Simulation summary

crystal & system & theory & remark & activation barrier from the adsorbed reactant [eV] \\
\hline
reaction Ru(CH3CH)Cp(CO)2* → RuCp(CO)2* + CH3CH* on Ru(0001) & - & optB88-vdW//rev-vdW-DF2 & the same calculation in rev-vdW-DF2 missed its lab check; the barrier may be too low, as DFT didn't follow the whole path & 0.07 \\
Si$_2$H$_6$(ads) → SiH$_3$SiH$_2$(ads) + H(ads) on Mo(110) at a N(CH$_3$)$_2$ precoverage of 4.5 nm⁻² & supercell area of 1.12 nm² & r²SCAN+rVV10//rev-vdW-DF2 & the same calculation in rev-vdW-DF2 missed its lab check on clean surfaces' barriers; it may split as it lands; the saddle is mainly another motion than the bond's breaking & 0.85 \\
formation of Si(CH$_3$)(OC(CF$_3$)(CHC(CF$_3$)(O)))* and CH$_3$* from Si(CH$_3$)$_2$(OC(CF$_3$)(CHC(CF$_3$)(O)))* on the Ir(111) slab & - & RPBE//rev-vdW-DF2 & - & 0.53 \\
reaction Rh(acac)(cod)* → Rh(cod)* + acac* on Rh(111) precovered with 5.7 NH per nm² & 1.57 nm² cell, acac: acetylacetonate, cod: 1,5-cyclooctadiene & RPBE//rev-vdW-DF2 & the reactant is unbound in this method, so this means little & 2.78 \\